CrPdO2 [R-3m] was studied in r2SCAN, where its formation energy per atom equals -1.7 eV/atom. Within HSE06, Zn2ScSbO6 [R3] is found to have a formation energy per atom of -2.0 eV/atom. Within r2SCAN+U+rVV10, VPtO4 [I4_1md] is found to have a formation energy per atom of -1.6 eV/atom. Within r2SCAN, InCuSeS [I2_12_12_1] is found to have a formation energy per atom of -0.6 eV/atom. Within r2SCAN, CaGeN [P4/nmm] is found to have a formation energy per atom of -0.8 eV/atom. Within HSE06, Y3Si6N11 [P4bm] is found to have a formation energy per atom of -1.4 eV/atom. ordered Hg0.4Cd0.4Zn0.2Te [I-4m2] was studied in HSE06, where its formation energy per atom equals -0.5 eV/atom. Within r2SCAN, Ta54S [P4/mmm] (no spin) is found to have a formation energy per atom of 0.0 eV/atom. Within HSE06, Al14Mg3O24 [Cm] is found to have a formation energy per atom of -3.1 eV/atom. Within r2SCAN, CoRu6In [P4/mmm] is found to have a formation energy per atom of 0.2 eV/atom. alpha-OsP4 was studied in r2SCAN+rVV10, where its formation energy per atom equals -0.5 eV/atom. Within r2SCAN, ZrCo7Pd24 [Pm-3m] is found to have a formation energy per atom of -0.1 eV/atom. Within LDA, Nb3N [Pnma] is found to have a formation energy per atom of -0.8 eV/atom. Within r2SCAN0, CuSi23O48 [C2] is found to have a formation energy per atom of -2.9 eV/atom. Al2MgSe2S2 [R-3m] was studied in HSE06+D3, where its formation energy per atom equals -1.2 eV/atom. PdGeTe4 [P2/m] was studied in r2SCAN+rVV10, where its formation energy per atom equals -0.2 eV/atom. Within r2SCAN+rVV10, Hf3SnO8 [P-1] is found to have a formation energy per atom of -3.3 eV/atom. Within r2SCAN+rVV10, InRhSc [P-62m] is found to have a formation energy per atom of -0.8 eV/atom. Within r2SCAN, AlFe3C [R-3m] is found to have a formation energy per atom of 0.0 eV/atom. Within r2SCAN, CuAsSe [Pbcn] is found to have a formation energy per atom of -0.2 eV/atom. Within r2SCANh, VBi3Y12O28 [C2/m] (spin polarization neglected) is found to have a formation energy per atom of -3.1 eV/atom. Within r2SCAN, Mo4Y4O11 [Pbam] is found to have a formation energy per atom of -3.0 eV/atom. CrPb15Te16 [Im-3m] was studied in HSE06, where its formation energy per atom equals -0.4 eV/atom. Bi2Sr2O5 [P2_1/m] was studied in HSE06, where its formation energy per atom equals -2.0 eV/atom. Pt9HfHo2 [P4/mmm] was studied in r2SCAN, where its formation energy per atom equals -1.2 eV/atom. Sn4P3 [R-3m] was studied in PBEsol, where its formation energy per atom equals -0.1 eV/atom. V3GdO9 [C2/c] was studied in r2SCAN+rVV10, where its formation energy per atom equals -2.8 eV/atom. In the lab, MnSiO3 (P-1) shows a formation enthalpy of -1320.9 kJ/mol (298 K). Within r2SCAN+U+rVV10, MnSiO3 [C2/c] is found to have a formation energy per atom of -2.7 eV/atom. Sn2Te3 [Pnma] was studied in r2SCAN+rVV10, where its formation energy per atom equals -0.2 eV/atom. Within r2SCAN, La3Mn4Sn4 [Immm] is found to have a formation energy per atom of -0.6 eV/atom. Within r2SCAN+rVV10, C6Te2F12 [P2_1/c] is found to have a formation energy per atom of -1.3 eV/atom. Within r2SCAN, Zr2C [P-3m1] is found to have a formation energy per atom of -0.7 eV/atom.